First-principles data

- chalcopyrite CuGaS2 [I-42d]: r²SCAN net magnetic moment 0.0 μB per atom
- CoAl₂ [Fd3̄m]: revTPSS net magnetic moment 0.0 μB per atom